Calculations on SiH₃Cl on clean Co(0001) (coverage 1.19 per nm², reacted: split into SiH2Cl (on Co) and H (on Co), 1 Si-H bond opened) with RPBE (remark: the same calculation in r2SCAN+rVV10 missed its lab check) yield a reactive adsorption energy from the gas (negative if exothermic) of -1.37 eV. Calculations on a surface Mo atom (bonded to O and 10 Mo, and to Zn of the adsorbate; 1.2 Å below the adsorbate-free surface's top heavy atom) beside intact adsorbed ZnEt2 on Mo(110) with half a monolayer of O adsorbed at three-fold hollows in a (2×1) pattern (adsorbed at an areal density of 0.89/nm²) with PBEsol ΔSCF on r2SCAN+rVV10 geometries (remark: its lab check passed, but had no case like this; at best metastable, as a reacted form is lower) yield a core-level Mo 3d5/2 binding energy (from the Fermi level, calibrated to one measured line) of 227.91 eV and a core-level Mo 3d5/2 binding-energy shift (relative to the substrate's own line) of 0.01 eV. Calculations on the aqueous conversion of [Co(C2H3O3)(H2O)4]⁺ (octahedral, quartet, ligand bound by 1 alcohol OH and 1 carboxyl O, protonated at coordinated alcohol O) to [Co(C2H3O3)(H2O)3]⁺ (trigonal bipyramidal, quartet, ligand bound by 1 alcohol OH and 1 carboxyl O, protonated at coordinated alcohol O) (balanced by liquid water; ligand, in any protonation state: glycolate) with LC-ωPBE-D3(BJ)/SMD//B3LYP-D4 with no outer waters (remark: not checked against measurements) yield a standard Gibbs energy change at 25 °C of 11.3 kJ/mol. With HSE, we obtain for diffusion of O-site F via O vacancies in theta-Al₂O₃ (path: the lowest for long-range travel along one line, charge +3) (remark: the pair may not be bound; a rival form or path lies close; not checked against measurements) a lowest principal value of the saddle's elastic dipole less the ground state's orientation average (positive if it expands the crystal) of -9.0 eV, a middle principal value of the saddle's elastic dipole less the ground state's orientation average (positive if it expands the crystal) of 7.0 eV and a highest principal value of the saddle's elastic dipole less the ground state's orientation average (positive if it expands the crystal) of 12.0 eV. Calculations on an In atom (bonded to 5 O; 3.78 Å from the defect) at an O vacancy holding two H (charge +2; as one H on metal and a hydroxyl; the missing O was bonded to 1 In and 3 Zn; nearest metals In at 2.0 Å, Zn at 2.1 Å, Zn at 2.3 Å, Zn at 2.8 Å and Zn at 3.1 Å) in amorphous In-Ga-Zn-O (In:Ga:Zn = 3:1:1) with HSE06 on r2SCAN geometries (remark: such values missed their lab check, which had only other elements; a learned potential made the glass) yield a quadrupole coupling C_Q of ¹¹⁵In of 165 MHz. Calculations on the removal of one surface atom as SF4(g) on monolayer MoS₂ with 5.7 F per nm² adsorbed (surface area of 1.40 nm² per cell) with RPBE//r2SCAN+rVV10 (remark: not checked against measurements; a rebuilt layer, which a real surface needn't reach; an upper bound; its electronic state is in doubt) yield a removal energy (at the easiest site found, with any ligands taken from the surface) of 1.37 eV. Calculations on the recoil ejection of O from the surface of rearranged form of amorphous SiO2 with F (1.45 nm² slab at 0 K, O launched along the outward normal from 0.80 Å below the top atom, 2 bonds to substrate Si) with r2SCAN molecular dynamics (remark: not checked against measurements; a learned potential made the glass) yield an outward kinetic energy left to the O once it has escaped (estimated after a recoil of 11.19 eV) of 0.21 eV and an outward kinetic energy left to the O once it has escaped (estimated after a recoil of 13.53 eV) of 3.07 eV. Calculations on the reaction HfCl4 → HfCl3* + Cl* at a full inhibitor layer of pivalic acid (bound by tBuCOOH → C5H9O2* + ½ H2; 3.4 per nm²) on clean Cu(111) (A = 1.48 nm² per cell) with optB88-vdW//r2SCAN+rVV10 (remark: not checked against measurements; the inhibitors move aside, over an unknown barrier; the top may be a constrained point on the way into the layer) yield a transition-state energy (relative to the separated reactants) of 0.77 eV and a shift of the transition-state energy by the inhibitor (inhibited less uninhibited surface, each at its best site) of 1.47 eV.